Calculated properties

| Compound | Symmetry | Case | Theory | Result | expt. |
|---|---|---|---|---|---|
| Y8P3S4 | R-3m | spin-orbit: if heavy | linear response in r2SCAN | λ_e-ph 0.25 | - |
| KBa2Nb3O9 | P-3m1 | - | r2SCAN | calculated density 6.06 g cm⁻³; energy above the convex hull of competing phases -3 meV/atom; cohesive energy 6.35 eV atom⁻¹; DOS at E_F 0.21 per eV per atom | - |
| V5Te8 | #12 | - | r2SCAN+rVV10 | average volume per atom 25 Å^3/atom | - |
| CaMgCu10 | Pmmm | - | r2SCAN | ratio of the two largest principal plasma energies (smaller/larger) 0.76; α_sol (flat surface) 25 %; visible light transmittance of a film 200 nm thick 0.00 %; quasi-static Q_LSPR (−ε_1/ε_2) at 555 nm 1.03; reflectivity at 555 nm 67 %; reflectivity difference ΔR between polarisations at λ = 555 nm 5 points | - |
| alpha-copper gallium oxide | - | - | r2SCANh | formation energy per atom -1.5 eV atom⁻¹ | - |
| AgSb3 | #166 | - | r2SCAN+rVV10 | bandwidth of hyperbolic dispersion 0.00 eV; chroma 1; lightness L* 92.6; redness (a*) -1; b* (yellowness/blueness) -1; minimum principal-axis plasma energy ħω_p,min 7.57 eV | - |
| Heusler Ni2VAl | - | - | r2SCAN, from the optical spectrum | free-carrier plasma energy 3.57 eV | - |
| aluminum nitride | #186 | temperature: 300, grain: 20 | Boltzmann equation in PET-OMAD, on a structure that the potential relaxed and DFT didn't | mean phonon thermal conductivity κ_ph at 300 K from the Peierls-Boltzmann equation with a learned interatomic potential 317.73 W/mK; largest principal value of the lattice thermal conductivity tensor at 300 K (machine learning interatomic potential, phonon BTE) 326.75 W/mK; lowest principal lattice thermal conductivity (LTC) at 300 K from a phonon BTE calculation with a machine learning potential (MLP) 299.69 W/mK; lattice thermal conductivity anisotropy ratio κ_max/κ_min at 300 K (BTE, machine-learned potential) 1.09; isotropic average of κ_l at 300 K in the absence of isotopic disorder (MLFF-based Boltzmann transport calculation) 318.04 W/mK; mode-averaged relative phonon linewidth ⟨Γ/ω⟩ (MLFF + BTE, 300 K) 0.21 % | AlN (phase not stated): thermal conductivity 180 W/(m K) (ceramic, sintered with 8% Y2O3, yttrium aluminate second phase) |
| PbBi2Se4 | R-3m | - | AMSET (on r2SCAN's bands) | electron mobility in the photodiode 491.9 cm²/Vs; hole drift mobility in the photodiode 134.1 cm²/Vs | - |
| D022 HfGa3 | #139 | - | r2SCAN | rms group velocity of electrons at the Fermi energy 9.05 10⁵ m/s; ħω_p,a 5.71 eV; plasma frequency along the b axis 5.71 eV; ω_p,c 5.12 eV | - |
| Sr3GeO | #62 | wavelength: 589 | HSE06 with independent particles, at long wavelengths | long-wavelength refractive index (HSE06-IPA) 3.26; static birefringence Δn (HSE06, IPA) 0.015 | - |
| ordered Ba0.5Ca0.5Cl2 | #88 | - | r2SCAN+rVV10 | average volume per atom 29 Å^3/atom | - |